{"compound": "tetragonal ZnGa2GeN4", "space_group": "I-42m, tetragonal", "method": "HSE06+BSE", "n_BSE(589 nm)": 2.430}
{"compound": "orthorhombic InGaBSb3", "space_group": "Imm2, orthorhombic", "method": "LAK", "calculated VBM–CBM gap [eV]": 0.00}
{"compound": "tetragonal La3Ga2", "space_group": "I4/mmm, tetragonal", "system": "biaxially strained by +3% in the (001) plane", "method": "DFT-r2SCAN", "lattice parameter a [Å]": 3.974, "cell length c [Å]": 18.04, "mass per unit volume [g cm⁻³]": 6.480, "mean nearest-neighbour (NN) spacing [Å]": 3.227, "shortest La–neighbor distance in the first coordination shell [Å]": 3.194, "strain component in the direction normal to (001) [%]": -5.338}
{"compound": "tetragonal LuTi2Ga4", "space_group": "I4/mmm, tetragonal", "method": "HSE12+SOC", "calculated VBM–CBM gap [eV]": 0.00}
{"compound": "tetragonal VGeBi", "space_group": "I4mm, tetragonal", "method": "DFT-HSE06", "Θ_D (elastic) [K]": 263.4}
{"compound": "cubic Ca2PdAu", "space_group": "Fm-3m, cubic", "system": "biaxially strained by -1% in the (110) plane", "method": "PET-OMat-S (machine-learned potential)", "ΔE vs. the undeformed cell [meV/atom]": 1.217, "mean in-plane stress (negative in compression) [GPa]": -0.858}
{"compound": "monoclinic In2SSe2", "space_group": "C2/m, monoclinic", "method": "DFT-r2SCAN", "remark": "doubtful", "orientationally averaged effective hole mass (harmonic average) [m₀]": 0.671}
{"compound": "rhombohedral AuAgCl6", "space_group": "R-3, rhombohedral", "method": "PET-MAD-S 1.6 (machine-learned potential)", "frequency of the lowest Γ-point optical mode (negative values denote imaginary frequencies) [cm^-1]": 72.74}
{"compound": "tetragonal Ca2Na2SeTeF2", "space_group": "P4mm, tetragonal", "method": "DFT-r2SCAN", "formation energy [eV atom⁻¹]": -2.43}
{"compound": "orthorhombic GaAlNP", "space_group": "P2221, orthorhombic", "method": "DFT-PBEsol", "remark": "without LO-TO splitting", "top zone-centre optical mode [cm^-1]": 549}
{"compound": "monoclinic Au3CuAg2", "space_group": "C2/m, monoclinic", "system": "+3% strain along [010], no Poisson relaxation", "method": "MGGAC", "calculated VBM–CBM gap [eV]": 0.00}
{"compound": "trigonal Mo4Si2CN", "space_group": "P-3m1, trigonal", "method": "optB86b-vdW", "DOS near E_F (about ±0.2 eV) [states/eV per atom]": 0.817}
{"compound": "tetragonal ordered Ga0.5Al0.5N", "space_group": "P4/nmm, tetragonal", "system": "+1.5% [110]/[001] shear strain", "method": "DFT (LDA)", "ΔE vs. the undeformed cell [meV/atom]": 1.614, "shear stress τ [GPa]": 3.933}
{"compound": "orthorhombic Hf2ZrVZn2Ga2", "space_group": "C222, orthorhombic", "method": "DFT-r2SCAN", "DOS near E_F (about ±0.4 eV) [states/eV per atom]": 0.617, "highest zone-center phonon frequency of the computed cell [cm^-1]": 241.9, "mixing energy relative to HfZrZnGa and HfVZnGa in the I-4m2 structure [meV/atom]": 26.83}
{"compound": "rhombohedral ordered AlP0.5Sb0.5", "space_group": "R3m, rhombohedral", "method": "revTPSS", "calculated VBM–CBM gap [eV]": 0.53}
{"compound": "tetragonal Zr2As", "space_group": "I4/mmm, tetragonal", "system": "P = 4 GPa", "method": "r2SCAN+rVV10", "atomic volume [A^3/atom]": 19.0}
{"compound": "ScGe2SbS5", "space_group": "Cm", "method": "DFT-r2SCAN", "frequency of the lowest Γ-point optical mode (negative values denote imaginary frequencies) [cm^-1]": -106.9}
{"compound": "CuInPd", "space_group": "P21/m", "method": "DFT-PBEsol", "frequency of the lowest Γ-point optical mode (negative values denote imaginary frequencies) [cm^-1]": 85.10, "e-ph coupling constant": 0.260, "electron mean free path at room temperature [nm]": 17.08}
{"compound": "InGa2TeSSe", "space_group": "Cm", "method": "r2SCAN+D3(BJ)", "formation energy [eV atom⁻¹]": -0.58}
{"compound": "monoclinic Lu2Ti2O7", "space_group": "C2/m, monoclinic", "system": "+3% strain applied along the [001] axis", "method": "DFT-HSE06", "atomic volume [A^3/atom]": 14.4}
{"compound": "monoclinic PbZn3Hg2S5Se", "space_group": "Cm, monoclinic", "method": "PET-MAD-S 1.6 (machine-learned potential)", "frequency of the lowest Γ-point optical mode (negative values denote imaginary frequencies) [cm^-1]": 12.87}
{"compound": "tetragonal ordered LiMg0.5Zn0.5Bi", "space_group": "P-4m2, tetragonal", "system": "at the lattice parameters of Li2MgZnSb2", "method": "DFT (LDA)", "remark": "without LO-TO splitting", "top zone-centre optical mode [cm^-1]": 369}
{"compound": "wurtzite InSb", "space_group": "P63mc, hexagonal", "system": "+3% [0001]/[1-100] shear strain", "method": "PBEsol+D3(BJ)", "frequency of the lowest Γ-point optical mode (negative values denote imaginary frequencies) [cm^-1]": 23.22}
{"compound": "tetragonal NbCu", "space_group": "P4/mmm, tetragonal", "method": "DFT-PBEsol", "frequency of the lowest Γ-point optical mode (negative values denote imaginary frequencies) [cm^-1]": 181.0}
{"compound": "hexagonal RbBeP", "space_group": "P-6m2, hexagonal", "method": "SCAN", "calculated lowest direct bandgap [eV]": 1.370}
{"compound": "MgAl2Se4", "space_group": "I-42m", "method": "DD-r2SCANH", "calculated VBM–CBM gap [eV]": 3.80}
{"compound": "CaCu", "space_group": "Pm-3m", "method": "DFT-PBEsol", "remark": "doubtful: two programs disagree under PBEsol", "ρ(300 K) [μΩ-cm]": 12.1}
{"compound": "trigonal ordered PtS1.5Te0.5", "space_group": "P3m1, trigonal", "system": "biaxially strained by +3% in the (0001) plane", "method": "HSE06+D3(BJ)", "frequency of the lowest Γ-point optical mode (negative values denote imaginary frequencies) [cm^-1]": 53.05}
{"compound": "rhombohedral Li3TaS3Te", "space_group": "R3m, rhombohedral", "method": "LAK", "remark": "doubtful: it includes the strain energy of another functional's geometry", "formation energy [eV atom⁻¹]": -1.25}
{"compound": "orthorhombic HfTaWMo", "space_group": "Cmm2, orthorhombic", "method": "SG4", "formation energy [eV atom⁻¹]": 0.04}
{"compound": "monoclinic Ba2CN2Br2", "space_group": "C2/m, monoclinic", "system": "biaxially strained by -1.5% in the (001) plane", "method": "DFT-HSE06", "calculated lowest direct bandgap [eV]": 5.261}
{"compound": "rhombohedral SrMoF6", "space_group": "R-3, rhombohedral", "method": "PET-OMat-S (machine-learned potential)", "atomic volume [A^3/atom]": 21.6}